Computed values

According to r²SCAN+rVV10, Sr3AlP3 (space group Cmce) has a shear modulus of 29.1 GPa, a Young's modulus of 73.8 GPa, a Poisson ratio of 0.27, a density of 3.43 g/cm³, a hydrostatic bulk modulus of 53.3 GPa and a universal anisotropy index of 0.15.

According to r2SCAN meta-GGA, Co3Rh4 (space group I4/mmm) has a mean Bader charge (Co) of 0.26 e and a mean Bader charge (Rh) of -0.20 e.